[r2SCAN on HSE06 geometries] wurtzite AlN, Ni_{Al}, charge -2, spin 1/2, about Cs symmetry, nucleus: Al with 4 N at 1.88 to 1.89 Å, 5.06 Å from the atom with the most spin: aluminum-27 nuclear quadrupole coupling eQV_zz/h = -0.40 MHz, spin density integrated over the atom's Voronoi cell = 0.002 electrons